DFT results

[HSE06 on r²SCAN geometries] melt-quenched amorphous InGaZnO4 (quench rate 3 K/ps), O atom (bonded to 3 In and 1 Ga at 1.97 to 2.31 Å), sample 2, generated by quenching, no defect introduced (remark: such values missed their lab check; a learned potential made the glass): oxygen-17 quadrupolar coupling C_Q = -2.37 MHz